Computed values

* BaRa2Al3Si3H3 [R3]: HSE onset of strong absorption (10 per μm) 1.795 eV, reflectance at 589 nm 37.47 %, refractive index at 589 nm 4.072, extinction coefficient at 589 nm 0.568, refractive index at 193 nm 1.146, extinction coefficient at 193 nm 2.098